First-principles data

According to r²SCAN, a Ga atom (bonded to 4 O; 3.97 Å from the defect) at an O vacancy (charge +2; the missing O was bonded to 2 In and 2 Ga; nearest metals In at 2.1 Å, Ga at 2.4 Å, Ga at 2.5 Å, In at 2.5 Å and Ga at 3.6 Å) in amorphous oxide of In and Ga in the atomic ratio 1:2 (remark: such values missed their lab check; a learned potential made the glass) has a quadrupole coupling C_Q of ⁷¹Ga of 18.9 MHz and a field-gradient asymmetry η of 0.55.
According to r²SCAN+rVV10//rev-vdW-DF2, Co(CO)3* → Co(CO)2* + CO* on Si-terminated CoSi2(111) with 16.1 preadsorbed Si atoms/nm² (1.12 nm² cell) (remark: the same calculation in rev-vdW-DF2 missed its lab check on clean surfaces' barriers) has an activation barrier from the adsorbed reactant of 0.26 eV and a reverse activation barrier from the separately adsorbed products of 0.38 eV.
According to transition-state theory on optB88-vdW//r²SCAN+rVV10, the reaction [C5H13O2Si]* + Ru(dmbd)(CO)3 → [C5H13O2Si]Ru(dmbd)(CO)2* + CO (Ru(dmbd)(CO)3 = tricarbonyl(2,3-dimethylbutadiene)ruthenium) at a full inhibitor layer of trimethoxy(propyl)silane (bound by Si(nPr)(OMe)3 + H* → SiC5H13O2* + CH4O; 2.8 per nm²), less one molecule per cell, on amorphous SiO2 surface with an OH density of 4.1 nm⁻² (1.45 nm² cell, gas at 10 Pa) (remark: not checked against measurements; an unconfirmed saddle; one patch of a glass that a learned potential made; the slab has a lower form; with estimated vibrations) has a Arrhenius activation energy of the reaction from the adsorbed state (250 °C) of 2.02 eV, a log10 of the rate constant of the reaction from the adsorbed state in s⁻¹ (250 °C) of -8.4, a log10 of the reverse rate constant in s⁻¹ (250 °C) of 11.5 and a log10 of the reaction probability per collision (250 °C) of -16.5.
At the r²SCAN+rVV10 level, a freestanding (100)-oriented antipolar Pbca Hf0.5Zr0.5O2 thin film with a thickness of 6 cation layers (indexed on a 10.0 × 5.2 × 5.1 Å cell, Hf and Zr in alternate planes, bare) (remark: the same calculation in HSE06 missed its lab check; the k-mesh can miss a band edge) shows an ionisation energy (from the bulk band edge, mean of both faces) of 7.84 eV.
According to scalar-relativistic LDA, an isolated pair of neutral Fe and Ag atoms (lowest electronic state found, relative to the separate atoms) (remark: not checked against measurements) has an interaction energy (0.7 Å apart) of 563.3 eV, an interaction energy (0.8 Å apart) of 327.6 eV, an interaction energy (0.9 Å apart) of 199.5 eV, an interaction energy (1 Å apart) of 125.0 eV, an interaction energy (1.1 Å apart) of 79.41 eV and an interaction energy (1.2 Å apart) of 50.16 eV.
According to r²SCAN molecular dynamics, a recoiling N atom in AlN (space group P63mc) (wurtzite structure, bonded to 4 Al, 192-atom cell at 0 K, kicked about 3° off [000-1], 3° from pointing at a bonded neighbour, on a line that passes 0.1 Å from the Al atom 1.9 Å ahead) has a greatest kinetic energy of any other atom (after a recoil of 11.9 eV) of 6.4 eV, a greatest kinetic energy of any other atom (after a recoil of 14.3 eV) of 8.0 eV, a greatest kinetic energy of any other atom (after a recoil of 17.2 eV) of 10.1 eV, a greatest kinetic energy of any other atom (after a recoil of 20.6 eV) of 12.5 eV, a greatest kinetic energy of any other atom (after a recoil of 24.8 eV) of 15.7 eV and a greatest kinetic energy of any other atom (after a recoil of 29.7 eV) of 19.3 eV.
According to r²SCAN+rVV10, the reaction O-H* + HfCp2Me2 → O-Hf(C5H5)2Me* + CH4 (first ligand exchange) on monoclinic HfO2(-111) ALD starting surface with 2.3 terminal hydroxyls and 2.3 bridging hydroxyls (OH) per nm² (1.31 nm² cell) (remark: this method missed its lab check on barriers) has an activation barrier (from the adsorbed state) of 0.42 eV, a transition-state energy (relative to the separated reactants) of -0.80 eV, a reverse barrier (from the adsorbed products) of 2.14 eV and an overall barrier (largest rise from any state to a later one, desorption included) of 0.42 eV.
According to r²SCAN, the point defect B_C in 4H-SiC (4H polytype, quasi-cubic (k) C site, neutral, 1 unpaired electron) (remark: rough, as its electronic state depends on the k-points; the force constants are rough) has a stretching force constant between B and Si (the nearest Si) of 13.8 eV/Å², a stretching force constant between B and Si (the 2nd nearest Si) of 11.6 eV/Å², a stretching force constant between B and Si (the 3rd nearest Si) of 9.3 eV/Å² and a stretching force constant between B and Si (the 4th nearest Si) of 6.4 eV/Å².